Simulation summary

When an S atom (in COS; bonded to C) of reacted COS (inserted into a surface Si-Si bond) on OH/H-terminated Si(100)-(2×1) (one of each per dimer, all OH on the same side of the dimer row) (θ = 0.85 nm⁻²) is calculated with PBEsol ΔSCF on r2SCAN+rVV10 geometries (remark: its lab check passed, but had no case like this; the surface is metastable, as it has a lower form; other products may be lower; less sure, as electrons probably drifted into a level that the hole pulls down), the core-level S 2p3/2 binding energy (from the vacuum level of the adsorbate-free surface, calibrated to one measured line) is 166.20 eV.
When an added S atom (bonded to 1 Si at 2.04 Å; 0.4 Å into the amorphous SiO2 from the Si0.75Ge0.25/SiO2 interface at the channel's upper face) at a Si dangling bond (backed by one Ge, one O and one Si) with added S (charge -1; 0.2 Å into the Si0.75Ge0.25 from the Si0.75Ge0.25/SiO2 interface at the channel's upper face) in a stack of HfO₂/SiO₂ bilayer on (001)-oriented Si₀.₇₅Ge₀.₂₅ epitaxially strained to the Si lattice is calculated with PBEsol ΔSCF on HSE06 geometries (remark: atoms' shifts narrowly missed their lab check; one small model of the interface; the alloy is an ordered stand-in), the core-level S 2p3/2 binding energy (from the valence band maximum of Si0.75Ge0.25, calibrated to one measured line) is 159.94 eV.